Formula & Theory & Energy change on moving from the terrace to the foot of the step [eV] \\
\hline
a single Au adatom at a close-packed step of Cu(100) & RPBE & -0.198 \\